DFT results

Within HSE, Zn$_{2}$SeSF$_{2}$ (P1) (remark: doubtful: it includes the strain energy of another functional's geometry) is found to have a mixing energy relative to ZnSeF and ZnSF in the C2 structure of 4.270 meV atom⁻¹.